Simulation summary

Formula	Space group	Theory	Result	measured
theta-TaN	-	r²SCAN	ρ$_{calc}$ 15.03 g/cm^3; cohesive energy (E$_{coh}$) 7.71 eV per atom; DOS at the Fermi level 0.027 per eV per atom	TaN (hexagonal, P-62m): cohesive energy 7.8 eV per atom (atomization enthalpy at 298 K, thermochemical cycle); TaN (phase not stated): density 14.4 g/cm³
beta-Ga$_2$Se$_3$	Cc	r²SCAN	ρ$_{calc}$ 4.95 g/cm^3; ΔE vs. competing phases -21 meV/atom; cohesive energy (E$_{coh}$) 3.36 eV per atom	Ga2Se3 (phase not stated): cohesive energy 3.37 eV per atom (heats of formation)
FeCoBe$_2$	I4/mmm	r²SCAN	ρ$_{calc}$ 5.81 g/cm^3; ΔE vs. competing phases 124 meV/atom; cohesive energy (E$_{coh}$) 4.34 eV per atom; DOS at the Fermi level 0.50 per eV per atom	-
HfZr2N	Cmc21	r²SCAN	ρ$_{calc}$ 8.69 g/cm^3; ΔE vs. competing phases 16 meV/atom; cohesive energy (E$_{coh}$) 6.66 eV per atom; DOS at the Fermi level 0.61 per eV per atom	-
ScZr$_7$C$_8$	Fm$\bar{3}$m	r²SCAN	ρ$_{calc}$ 6.21 g/cm^3; ΔE vs. competing phases 19 meV/atom; cohesive energy (E$_{coh}$) 7.48 eV per atom; DOS at the Fermi level 0.20 per eV per atom	-
YbNiInGa	Pnma	r²SCAN	ρ$_{calc}$ 9.17 g/cm^3; ΔE vs. competing phases 35 meV/atom; cohesive energy (E$_{coh}$) 3.50 eV per atom; DOS at the Fermi level 0.91 per eV per atom	-
CsPt6Te2	P4/mmm	r²SCAN+rVV10	ρ$_{calc}$ 13.14 g/cm^3; ΔE vs. competing phases 146 meV/atom; cohesive energy (E$_{coh}$) 4.94 eV per atom; DOS at the Fermi level 0.95 per eV per atom	-
Mg9W12(OH)2S24Br16	P3	r²SCAN	ρ$_{calc}$ 5.30 g/cm^3; ΔE vs. competing phases 13 meV/atom; cohesive energy (E$_{coh}$) 4.56 eV per atom	-
Ta5NbIr4Pt2Al4Sb2	C222	r²SCAN	ρ$_{calc}$ 12.35 g/cm^3; cohesive energy (E$_{coh}$) 6.57 eV per atom	-
SrRu$_2$O$_6$	P$\bar{3}$1m	r²SCAN	ρ$_{calc}$ 5.17 g/cm^3; ΔE vs. competing phases -46 meV/atom; cohesive energy (E$_{coh}$) 5.16 eV per atom	-
CaCo$_3$As$_8$O$_{16}$	P2/m	r²SCAN	ρ$_{calc}$ 4.30 g/cm^3; ΔE vs. competing phases 44 meV/atom; cohesive energy (E$_{coh}$) 4.42 eV per atom	-
PoO(TeO$_3$)	Ima2	r²SCAN+rVV10	ρ$_{calc}$ 6.93 g/cm^3; ΔE vs. competing phases 14 meV/atom; cohesive energy (E$_{coh}$) 3.85 eV per atom	-
NaIn$_3$Se$_3$	Pnnm	r²SCAN+rVV10	ρ$_{calc}$ 5.37 g/cm^3; ΔE vs. competing phases 4 meV/atom; cohesive energy (E$_{coh}$) 3.21 eV per atom	-
Sr$_2$CaO$_3$	C2/m	r²SCAN+rVV10	ρ$_{calc}$ 4.60 g/cm^3; ΔE vs. competing phases 26 meV/atom; cohesive energy (E$_{coh}$) 5.54 eV per atom	-
RbKAl$_2$Ta$_2$O$_6$F$_6$	Cm	r²SCAN	ρ$_{calc}$ 4.83 g/cm^3; ΔE vs. competing phases 22 meV/atom; cohesive energy (E$_{coh}$) 5.95 eV per atom	-
GdMg$_{11}$GaSi$_{11}$O$_{36}$	Pm	r²SCAN	ρ$_{calc}$ 4.53 g/cm^3; cohesive energy (E$_{coh}$) 5.79 eV per atom	-
BaSnTeIF	P4/nmm	optB86b-vdW	ρ$_{calc}$ 5.57 g/cm^3	-
AsTe$_2$	C2/m	r²SCAN+D4	ρ$_{calc}$ 6.14 g/cm^3; ΔE vs. competing phases 60 meV/atom; DOS at the Fermi level 0.37 per eV per atom	-
CsScHf3N5	P2/m	r²SCAN+rVV10	ρ$_{calc}$ 9.59 g/cm^3; ΔE vs. competing phases 27 meV/atom; cohesive energy (E$_{coh}$) 6.70 eV per atom; DOS at the Fermi level 0.13 per eV per atom	-
Cs$_2$Ni(CN)$_4$	C2/m	r²SCAN	ρ$_{calc}$ 2.78 g/cm^3; ΔE vs. competing phases 55 meV/atom; cohesive energy (E$_{coh}$) 5.27 eV per atom	-
Hf$_{16}$AgC$_{12}$S$_8$	R3m	r²SCAN	ρ$_{calc}$ 9.41 g/cm^3; ΔE vs. competing phases 65 meV/atom; cohesive energy (E$_{coh}$) 7.17 eV per atom; DOS at the Fermi level 0.13 per eV per atom	-
TlVO$_3$	Pma2	r²SCAN	ρ$_{calc}$ 5.96 g/cm^3; ΔE vs. competing phases 19 meV/atom; cohesive energy (E$_{coh}$) 5.14 eV per atom	TlVO3 (Pbcm): density 6.09 g/cm³ (290 K)
Mg$_3$Al$_4$As$_6$S$_8$Cl$_2$	P$\bar{3}$m1	r²SCAN+rVV10	ρ$_{calc}$ 3.10 g/cm^3; ΔE vs. competing phases 31 meV/atom; cohesive energy (E$_{coh}$) 3.99 eV per atom	-
InVO$_4$	I4$_1$/amd	r²SCAN	ρ$_{calc}$ 5.20 g/cm^3; ΔE vs. competing phases 61 meV/atom; cohesive energy (E$_{coh}$) 5.29 eV per atom	InVO4 (phase not stated): density 4.61 g/cm³ (crystalline phase)